First-principles data

* Sn2GeSi2 (P-1), Bi substituting for Sn (next to 1 Ge, 2 Si and 1 Sn), 1 in 12: r²SCAN electronic density of states near the Fermi level (within about 0.4 eV) 0.165 states/eV per atom
* Ba3Fe2AlO9 (P-3m1), Sr substituting for Ba (site 2 of 2), 1 in 9: LDA electronic density of states near the Fermi level (within about 0.4 eV) 0.250 states/eV per atom, spin polarisation of the electronic states near the Fermi level 10.72 %, total spin magnetic moment of the cell 20.93 μ_B, maximum local spin moment 3.554 μ_B
* monoclinic Ca2YAu2AgIn3 (Cm, no. 8), Hf atom occupying a Ca lattice site, 1 out of 6: r²SCAN electronic density of states near the Fermi level (within about 0.4 eV) 0.431 states/eV per atom
* Y5PtTe4 (Fmmm): r²SCAN electronic density of states near the Fermi level (within about 0.4 eV) 0.562 states/eV per atom
* tetragonal Fe8Al (I4/mmm, no. 139), neutral H in an interstitial position, cell size N_atoms = 27: MS-PBEl electronic density of states near the Fermi level (within about 0.4 eV) 0.761 states/eV per atom, spin polarisation of the electronic states near the Fermi level -28.75 %, total spin magnetic moment of the cell 58.23 μ_B, maximum local spin moment 2.537 μ_B
* orthorhombic TaNbMoAl9 (Fmm2, no. 42), Sn atom occupying an Al lattice site (next to 8 Al, 2 Mo and 2 Nb), 1 out of 27: HSE06 electronic density of states near the Fermi level (within about 0.4 eV) 0.293 states/eV per atom
* ZrCo3B2 (R-3m), W substituting for Zr (site 1 of 2), 1 in 6: r²SCAN electronic density of states near the Fermi level (within about 0.4 eV) 0.476 states/eV per atom
* Nb4AgSnC2 (P-6m2): HSE12s electronic density of states near the Fermi level (within about 0.4 eV) 0.448 states/eV per atom
* W4Ge3Si5 (Amm2): MS2 electronic density of states near the Fermi level (within about 0.4 eV) 0.174 states/eV per atom
* beta-tantalum heminitride, vanadium atom occupying a Ta lattice site, 1 out of 18: r2SCAN+SOC electronic density of states near the Fermi level (within about 0.4 eV) 0.370 states/eV per atom
* cubic Ag3Te (Pm-3m, no. 221), Pb atom occupying an Ag lattice site, 1 out of 24: PBEsol electronic density of states near the Fermi level (within about 0.4 eV) 0.228 states/eV per atom
* AuCu3-type ScGa3: r²SCAN (remark: doubtful) electronic density of states near the Fermi level (within about 0.4 eV) 0.322 states/eV per atom